Relaxed structures from a DFT study of the gas-phase ligand exchange MoO2F2 + TiCl4 → MoO2ClF + TiCl3F

They can include metastable forms and fragments. Learned potentials proposed many of the starting structures.

The products' complex (4 Cl, 2 F, 1 Mo, 2 O and 1 Ti atoms, singlet), relaxed in ωB97X-D3(BJ):
10
pbc="F F F"
Mo 0.607 -0.955 -1.055
F -0.576 0.683 -0.9
F 1.23 -2.668 -0.969
O 1.885 -0.127 -1.658
O 0.472 -0.698 0.703
Ti -0.478 0.895 1.185
Cl -0.885 -1.478 -2.654
Cl -2.646 0.941 1.183
Cl 0.485 2.807 0.86
Cl -0.095 0.601 3.304

An intermediate (4 Cl, 2 F, 1 Mo, 2 O and 1 Ti atoms, singlet), relaxed in ωB97X-D3(BJ):
10
pbc="F F F"
Mo 1.418 -0.039 -1.177
F 0.848 -0.527 -2.862
F -0.576 -0.261 -0.751
O 2.175 1.415 -1.413
O 2.595 -1.146 -0.817
Ti -1.302 0.042 1.107
Cl -1.39 0.496 3.23
Cl -2.679 1.509 0.338
Cl -2.134 -1.945 1.104
Cl 1.045 0.457 1.241
